{"compound": "adsorbed NH2 on Ru(0001) with preadsorbed O at 13.8 atoms/nm²", "system": "periodic surface cell of 1.02 square nanometres", "method": "RPBE//rev-vdW-DF2", "remark": "the same calculation in rev-vdW-DF2 missed its lab check on clean surfaces; the layer rearranges into a higher form than its reference, and a lower one may exist", "ΔE_form (ref. NH3(g) and H2(g)) [eV]": 1.22, "adsorption energy penalty vs. the clean surface (positive = weaker binding) [eV]": 1.40}
{"compound": "substitutional F at the O site in a-InGaZnO with In:Ga:Zn = 2:1:2", "system": "O site, pre-defect bonds 2.00/2.10 Å to Zn and 2.15/2.18 Å to In, E_F = E_C, vs. ½F2 and ½O2", "method": "HSE06 (relaxed in HSE06)", "remark": "a learned potential made the glass; not checked against measurements; one site in one model; includes a lasting rearrangement of the glass", "E_form, charge state -1 [eV]": 1.71}
{"compound": "In vacancy close to the interface between HfO2 and the In-terminated InAs(001) surface", "system": "3.5 Å into the InAs from interface 2, the lower cation-terminated (001) face of InAs against HfO2, at a site bonded to 4 As, Fermi level at the VBM of InAs, against tetragonal In", "method": "HSE", "remark": "one site in one model; a hybrid's energy for a metal is a doubtful reference; not checked against measurements", "E_form(q = 0) [eV]": 2.96, "E_form(q = -2) [eV]": 4.11}
{"compound": "AlCpI adsorbed on Al/Cu-terminated θ-CuAl2(101)", "method": "rev-vdW-DF2", "remark": "this method missed its lab check; some starts fell apart, so it may be short-lived", "formation energy taking Al(s), CH4(g), HI(g) and H2(g) as the reference states [eV]": 3.68}